Simulation summary

## Cs2PbGe in R3, #146
r2SCAN results
energy of formation: -0.3 eV per atom